Calculated properties

W2NbTaSSe7 (space group Pm, monoclinic) was studied in r2SCAN+rVV10 (remark: doubtful: it includes the strain energy of another functional's geometry), where its mixing enthalpy with respect to Pm Nb2W2SSe7 and Pm Ta2W2SSe7 equals -0.810 meV atom⁻¹.